DFT results

clean W(110), inhibitor layer of (dimethylamino)dimethyl(octyl)silane (bound by SiMe2(nOct)(NMe2) → SiC11H26N* + CH3*), surface cell area 1.48 nm²; r²SCAN+rVV10 (remark: this method missed its lab check on layers' densities and losses; this form may be reached only by further steps); stepwise reaction energy per added molecule for a coverage increase from 0 to 0.7 molecules/nm²: -3.66 eV; stepwise reaction energy per added molecule for a coverage increase from 0.7 to 1.3 molecules/nm²: -2.85 eV; stepwise reaction energy per added molecule for a coverage increase from 1.3 to 2 molecules/nm²: -1.23 eV
clean Cu(100), ordered monolayer of the phosphonic acid C18H39O3P (R-PO(OH)2 → RPO3H* + ½ H2, R = octadecyl); r²SCAN+rVV10 on rev-vdW-DF2 geometries (remark: not checked against measurements; a small difference, which magnifies errors; at one density or more, a proton has passed between the heads, so the equation gives their average form); reaction energy per additional molecule as coverage goes from 4.51 to 5.26 nm⁻² (negative if favourable): -3.4 eV